Within r2SCAN+rVV10, the reaction O-H* + BMe3 → O-BMe2* + CH4 (first ligand exchange) on (101) face of α-cristobalite (SiO2) bearing 4.9 single silanols (≡Si–OH) per square nanometre (calculated in a cell of 1.63 square nanometers) (remark: charges from the smooth valence density) is found to have a net Bader charge of the reacting O at the TS of -1.49 e, a net Bader charge of the reacting H at the TS of 0.47 e, a net Bader charge of the reacting B at the TS of 2.01 e and a net Bader charge of the reacting C at the TS of -0.67 e.

The reaction SiMe3(NMe2) → SiMe3* + NMe2* (SiMe3(NMe2) = (dimethylamino)trimethylsilane) on amorphous MoO3 with 4.1 × 10¹⁴ OH/cm² (model of Mo native oxide) (cell footprint 1.46 nm²) was studied in r2SCAN+rVV10 (remark: one patch of a glass that a learned potential made), where its Bader charge on the reacting O atom in the transition state equals -1.12 e, its Bader charge on the reacting Mo atom in the transition state equals 2.72 e, its Bader charge on the reacting Si atom in the transition state equals 2.99 e and its Bader charge on the reacting N atom in the transition state equals -1.23 e.

The reaction Ru(cymene)(chd) → Ru(cymene)* + chd (Ru(cymene)(chd) = (1,3-cyclohexadiene)(p-cymene)ruthenium) on a-TiO2 (4.1 OH/nm²) (cell footprint 1.46 nm²) was studied in r2SCAN+rVV10 (remark: one patch of a glass that a learned potential made; the saddle covers only part of the step), where its Bader charge on the reacting O atom in the transition state equals -1.19 e and its Bader charge on the reacting Ru atom in the transition state equals 0.83 e.

The reaction Ru(tmm)(CO)3 → Ru(tmm)(CO)2* + CO (Ru(tmm)(CO)3 = tricarbonyl(trimethylenemethane)ruthenium) at a full inhibitor layer of butanethiol (bound by BuSH + OH* → C4H9S* + H2O; 3.0 per nm²) on hydroxylated monoclinic ZrO2(-111), with 4.5 bridging OH per nm² (1.33 nm² cell) was studied in r2SCAN+rVV10 (remark: an unconfirmed saddle), where its Bader charge on the reacting O atom in the transition state equals -1.26 e, its Bader charge on the reacting Ru atom in the transition state equals 0.88 e and its Bader charge on the reacting C atom in the transition state equals 1.03 e.